DFT results

Formula & Symmetry & System & Method & Remark & Result \\
\hline
zinc-blende CdS & F-43m & Na on Cd's site & DD-RSH-CAM & this method missed its lab check & transition level above valence band (+1/-1) 0.71 eV; transition level below conduction band (+1/-1) 1.97 eV \\
(22-47) twin boundary in TaN with the WC structure & - & - & RPBE & not checked against measurements; a lower structure may exist & grain boundary energy 2.539 J/m² \\